Computed values

Q: What does r2SCAN give for GeSi2O6 (P42/mnm)?
A: The B0 is 291 GPa.

Q: What does r2SCAN give for triclinic BaFe2GeSe6 (#2)?
A: The V/N is 27.5 Å³ per atom.

Task: estimate the HSE06 result for Ba2CuO3 (Immm).
Answer: largest atomic magnetic moment 0.62 Bohr magnetons and spontaneous magnetization 0.00 T

Q: What does LAK give for Zn3Si7P6 (P-42m)?
A: The ρ_calc is 3.04 g/cm³ and the energy above the convex hull of competing phases is 28 meV per atom.

Q: What does r2SCAN give for tetragonal Au2ZnGa3 (#129)?
A: The E_f is -0.20 eV/atom.

Task: estimate the r2SCAN+U result for triclinic CoPd2ZrO6 (#2).
Answer: magnetic moment per atom 0.00 μB/atom

Q: What does r2SCAN give for tetragonal Sr2FeAuS4 (#131)?
A: The ρ_calc is 4.45 g/cm³, the energy above the convex hull of competing phases is 55 meV per atom and the atomization energy per atom is 4.32 eV/atom.

Task: estimate the r2SCAN+rVV10 result for hexagonal Mo2CoAs3 (#194) (remark: the magnetic order is undecided).
Answer: largest atomic magnetic moment 0.17 Bohr magnetons, spontaneous magnetization 0.00 T, magnitude of the spin polarization at the Fermi level 0.00 % and energy gain of the FM state over the most stable alternative spin configuration -1 meV per magnetic atom

Task: estimate the r2SCAN result for triclinic YAu3O3 (#1).
Answer: ρ_calc 11.65 g/cm³, energy above the convex hull of competing phases 54 meV per atom, atomization energy per atom 4.70 eV/atom and DOS at the Fermi level 0.10 per eV per atom

Task: estimate the r2SCAN result for a (021)-oriented orthorhombic HfTa2CoB3 surface (#63).
Answer: surface formation energy 3.23 J m⁻²

Task: estimate the HSE06 result for Sr2Fe3O6Te (I4/mmm).
Answer: theoretical direct band gap 2.54 eV, theoretical energy gap including spin-orbit interaction 2.17 eV and ρ_calc 3.93 g/cm³

Task: estimate the r2SCAN result for orthorhombic Fe3Pd5 (#65).
Answer: largest atomic magnetic moment 3.44 Bohr magnetons, spontaneous magnetization 1.20 T, magnitude of the spin polarization at the Fermi level 56 % and energy gain of the FM state over the most stable alternative spin configuration 24 meV per magnetic atom

Task: estimate the r2SCAN+U result for monoclinic CuMgFeO3 (#14).
Answer: E_f -1.85 eV/atom

Task: estimate the r2SCAN result for Nb2V5MnSiB4 (P4/mcc).
Answer: magnetic moment per atom 0.00 μB/atom

Task: estimate the r2SCAN+U result for hexagonal FeMoO3 (#194).
Answer: modulus of elasticity in shear 72 GPa and E 192 GPa

Task: estimate the r2SCAN+rVV10 result for orthorhombic Fe2SeS2 (#59).
Answer: E_f -0.40 eV/atom